According to r2SCAN+rVV10, CaHgBr2 (space group R-3m) has an electron mass (in the ab plane) of 0.58 m_e and an electron mass (along c) of 5.7 m_e.